First-principles data

MnZn2Br6 (Ibam, no. 72) by r2SCAN+U+rVV10 → electron effective mass m* 0.40 mₑ
Tl2LiRbTe2 (Pmc21, no. 26) by r2SCAN+rVV10 → energy above hull (E_hull) 57 meV per atom, cohesive energy Ec 2.77 eV per atom, mass density 6.04 g cm⁻³, ΔHf (incl. SOC) -0.706 eV per atom
NaTlReCl6 (P-31c) by r2SCAN+rVV10 → energy above hull (E_hull) 64 meV per atom, cohesive energy Ec 3.42 eV per atom, mass density 4.05 g cm⁻³, ΔHf (incl. SOC) -1.238 eV per atom
La3Ca3Ge4 (Amm2, no. 38) by r²SCAN → mean atoms-in-molecules (AIM) basin volume for Ca 16.3 Å3, mean atoms-in-molecules (AIM) basin volume for La 30.6 Å3, mean atoms-in-molecules (AIM) basin volume for Ge 34.5 Å3
C10H17N3O4 (P21) by r2SCAN+rVV10 → density of states effective mass for electrons 7.8 mₑ, effective density of states in the conduction band at room temperature 5.5e+20 cm⁻³, energy separation between the two lowest conduction bands 0.00 eV, effective hole mass 15 mₑ, density of states effective mass of holes 12 mₑ, NV (300 K) 1e+21 cm⁻³
ZrBa3F10 (Cmcm, no. 63) by r²SCAN → energy spacing of the two uppermost valence bands 0.00 eV
UAsP (P4/nmm, no. 129) by r²SCAN → largest sphere-integrated spin magnetisation 1.80 μ_B
AlZr5Sb2 (I4/mcm, no. 140) by r²SCAN → rigidity modulus 62.5 GPa, tensile modulus 159 GPa, ν 0.27, mass density 6.99 g cm⁻³, bulk modulus (K) 116 GPa, universal anisotropy index A^U 0.29
PtEuAs (I41md, no. 109) by r²SCAN → occupation n_5d per Eu atom 1.6, occupation n_4f per Eu atom 6.8, occupied Eu 4f band center relative to the Fermi level -0.29 eV, occupation n_5d per Pt atom 9.0, occupied Pt 5d band center relative to the Fermi level -3.47 eV, occupation n_4s per As atom 1.5
ZnRu2Ca2 (Immm, no. 71) by r²SCAN → V/N 20.6 Å3/atom
TmEr3Na4Se8 (R-3m, no. 166) by HSE06 (remark: 4f levels left out) → computed E_gap 2.67 eV
OsFrCl6 (C2/c, no. 15) by r2SCAN+rVV10 → Weiss temperature θW -76 K